[r2SCAN] CuAlSnS4 (001) [I-4, tetragonal]: surface energy σ = 0.63 J/m^2
[r2SCAN+rVV10] Bi3B4Br5 (01-1) [P1, triclinic]: surface energy σ = 0.19 J/m^2
[r2SCAN] bismuth(III) oxide (Bi2O3) [I213, cubic], (211) face (remark: perhaps lowered by a distortion): surface energy σ = 0.29 J/m^2
[r2SCAN+rVV10] Rb4NaVWO4F8 (111) [Cm, monoclinic]: surface energy σ = 0.33 J/m^2
[r2SCAN] CoPt [P63/mmc], (0001) surface: surface energy σ = 1.21 J/m^2
[r2SCAN] ScTi2VO6 [R3], (0001) surface (remark: may be polar): surface energy σ = 1.48 J/m^2
[r2SCAN] HfCo5 (331) [F-43m, cubic]: surface energy σ = 2.49 J/m^2
[PBEsol] CrB-type tantalum monoboride (111): surface energy σ = 3.52 J/m^2
[r2SCAN] Ag3Ga4O8 (20-25) [R-3m, rhombohedral]: surface energy σ = 0.97 J/m^2
[r2SCAN] ordered Sn0.75Ge0.25O2 (010) [Cmmm, orthorhombic]: surface energy σ = 1.26 J/m^2
[r2SCAN] Re3MnGa2Al2Si4 (100) [P4mm, tetragonal], no spin (remark: may be polar): surface energy σ = 2.18 J/m^2
[r2SCAN] CsCuSnS3 (210) [P4/mcc, tetragonal]: surface energy σ = 0.22 J/m^2
[r2SCAN] Ru2PtGa4 (010) [Amm2, orthorhombic]: surface energy σ = 1.13 J/m^2
[r2SCAN+rVV10] GaAlS3 (010) [Cc, monoclinic]: surface energy σ = 0.64 J/m^2
[r2SCAN+rVV10] SnTe3 [C2/m], (20-1) surface: surface energy σ = 0.31 J/m^2
[r2SCAN] Fe2Al2N [P-4m2], (110) surface: surface energy σ = 1.63 J/m^2